Computed values

compound & space group & theory & conductivity mass with 10²⁰ holes per cm³ at 600 K [mₑ] & Seebeck coefficient with 10²⁰ holes per cm³ at 600 K from the bands alone [μV/K] & ratio of the best axis's peak power factor with electrons at 600 K to the worst axis's at that doping & ratio of the best axis's peak power factor with holes at 600 K to the worst axis's at that doping & complexity factor with 10²⁰ electrons per cm³ at 600 K & complexity factor with 10²⁰ holes per cm³ at 600 K \\
\hline
RbK₂Au₃As₂ & R3̄m & Boltzmann transport at a constant relaxation time (r2SCAN's bands fitted to HSE06's, with spin-orbit coupling) & 0.72 & 178 & 2.2 & 1.8 & 2.1 & 1.3 \\